According to PBE, βII-lithium orthovanadate (remark: doubtful) has a hole effective mass (harmonic mean over directions) of 2.953 m₀.
According to MACE-MPA-0 (machine-learned potential), Nb₄TaN₅ (#187) (biaxial ε_∥ = +1.2%, (112̄0) plane) has an E_strained − E_unstrained of 7.313 meV/atom and a half-trace of the in-plane stress tensor (compression negative) of 8.791 GPa.